When amorphous Mg0.6Hf0.4O1.4 on 4H-SiC is calculated with r²SCAN with hybrid band edges (remark: a learned potential made the glass), the valence band offset ΔEv (positive if lower in Mg0.6Hf0.4O1.4) is 2.616 eV.